{"formula": "Nb2MoAl", "sg": "P42/mmc", "xc": "r2SCAN meta-GGA", "magnetization M [μB per atom]": 0.0}
{"formula": "orthorhombic Pd4Ag3Hg", "sg": "Pmmm, No. 47", "xc": "r2SCAN meta-GGA", "magnetization M [μB per atom]": 0.0}
{"formula": "hexagonal WMoS4", "sg": "P-6m2, No. 187", "xc": "HSE06+D3", "magnetization M [μB per atom]": 0.0}
{"formula": "orthorhombic LaAg6Zn2In4", "sg": "Ibam, No. 72", "xc": "r2SCAN meta-GGA", "magnetization M [μB per atom]": 0.0}
{"formula": "rhombohedral Ga4Ge3SiSe4", "sg": "R-3m, No. 166", "xc": "r2SCAN+D4", "magnetization M [μB per atom]": 0.0}
{"formula": "cubic N2O4", "xc": "r2SCAN+rVV10", "magnetization M [μB per atom]": 0.0}
{"formula": "trigonal RbNaNb2Se4", "sg": "P-3m1, No. 164", "xc": "r2SCAN+rVV10", "magnetization M [μB per atom]": 0.0}
{"formula": "Ba3Sn2O5S2", "sg": "I4/mmm", "xc": "r2SCAN+rVV10", "magnetization M [μB per atom]": 0.0}
{"formula": "monoclinic Zr2OS3", "sg": "P2_1/m, No. 11", "xc": "r2SCAN+rVV10", "magnetization M [μB per atom]": 0.0}
{"formula": "tetragonal K2MgSb", "sg": "P4/nmm, No. 129", "xc": "GGA-PBEsol", "magnetization M [μB per atom]": 0.0}
{"formula": "CsNb2O6", "sg": "Fd-3m", "xc": "r2SCAN meta-GGA", "magnetization M [μB per atom]": 0.1}
{"formula": "Pb2MnTeO6", "sg": "R3", "xc": "r2SCAN+U", "magnetization M [μB per atom]": 0.0}
{"formula": "rhombohedral Mg2Sc3AlS8", "sg": "R-3m, No. 166", "xc": "r2SCAN meta-GGA", "magnetization M [μB per atom]": 0.0}
{"formula": "monoclinic Ge5As4P25", "sg": "C2, No. 5", "xc": "r2SCAN+rVV10", "magnetization M [μB per atom]": 0.0}
{"formula": "tetragonal Na2PdH4", "sg": "I4/mmm, No. 139", "xc": "r2SCAN meta-GGA", "magnetization M [μB per atom]": 0.0}
{"formula": "orthorhombic GdReB2", "sg": "Pnma, No. 62", "xc": "r2SCAN+rVV10", "magnetization M [μB per atom]": 1.7}